InGaZnO4 (amorphous, quench rate = 270 K/ps), Zn atom (bonded to 5 O; 3.39 Å from the defect) at an O vacancy holding one H (charge +1; as H on metal; the missing O was bonded to 2 In, 1 Ga and 1 Zn; nearest metals Ga at 1.8 Å, Zn at 2.2 Å, In at 2.6 Å, In at 2.8 Å and Ga at 3.3 Å); HSE06 on r²SCAN geometries (remark: such values missed their lab check; a learned potential made the glass); ⁶⁷Zn NMR quadrupolar coupling parameter C_Q 12.6 MHz